Computed values

Formula & Space group & System & Functional & Remark & Result \\
\hline
MgTa2O6 & P42/mnm & Sc substituting for Ta, 1 in 8 & SCAN+rVV10 & doubtful: it includes the strain energy of another functional's geometry & substitution energy 3.63 eV \\
In4AlN5 & I-4m2 & (100) surface, 6.9 Å film & HSE & doubtful: the cells may differ in a second way, such as a distortion that only some of them made, so their differences needn't come from the stated change & ionization energy 5.77 eV \\
Sr₃MgPd₃ & Cmcm & - & GGA-PBEsol & - & elastic Debye temperature 226.1 K \\
Ta₂Au & Fmmm & Zr-on-Ta substitution (Zr_Ta), 12.5% Zr & OFR2 & - & density of states within about 0.4 eV of the Fermi level 0.749 states/eV per atom \\
L10 VPt(110) & - & 13.2 Å film & r²SCAN & - & mean distance to the nearest neighbour 2.636 Å; distance between the film's outermost nuclei 11.30 Å; shortest distance between two atoms 2.562 Å \\
NiNbO4 & C2/m & - & GGA-PBEsol & without LO-TO splitting & highest zone-center phonon frequency 890 cm-1 \\
InGa6As7 & I-4m2 & neutral In-on-As antisite (site 1 of 4), 28-atom cell & r²SCAN & - & theoretical gap between filled and empty levels 0.000 eV \\
Pd₁₃B₂ & P1̄ & Li-on-Pd substitution (Li_Pd) (site 6 of 7), 1 in 26 & r²SCAN & - & substitution energy -0.65 eV \\
ZrTaSn₂Se₈ & P2/m & - & r²SCAN & - & density of states within about 0.4 eV of the Fermi level 0.228 states/eV per atom \\
Sr6S5Se & C2/m & (010) surface, 19.1 Å film & HSE & - & electron affinity 1.60 eV \\
RbAuC₂ & P4/mmm & Ba-on-Rb substitution (Ba_Rb), 1 in 8 & HSE & - & substitution energy -0.64 eV \\
ordered Sr₀.₂₅Ca₁.₇₅NH & R3m & - & HSE & - & theoretical band gap 2.49 eV \\